{"compound": "gaseous Zn(OiPr)2⁺", "system": "doublet, cation of: diisopropoxozinc", "method": "ωB97X-D3(BJ)", "shortest centre–ligand Zn–O bond distance [Å]": 1.743, "longest Zn–O distance from the central atom to a ligand [Å]": 1.889, "angle O-Zn-O [degrees]": 172}
{"compound": "gaseous Zn(acac)2(OMe2)", "system": "acac: acetylacetonato", "method": "PBE0-D3(BJ)", "d_min(Zn-O), central atom to ligand [Å]": 1.944, "largest Zn-O separation between central Zn and a ligand O [Å]": 2.519, "intrinsic atomic orbital partial charge on the central zinc [e]": 1.53, "Q_Bader of the central Zn [e]": 1.40}
{"compound": "gaseous Zn(O2CH)2⁻", "system": "doublet, rearranged, anion of: bis(formato)zinc", "method": "ωB97X-D3(BJ)", "Zn-O distance (min.) [Å]": 2.027}
{"compound": "gaseous Zn(OtBu)2⁺", "system": "doublet, cation of: bis(tert-butoxo)zinc", "method": "ωB97X-D3(BJ)", "shortest centre–ligand Zn–O bond distance [Å]": 1.743, "longest Zn–O distance from the central atom to a ligand [Å]": 1.883, "angle O-Zn-O [degrees]": 173}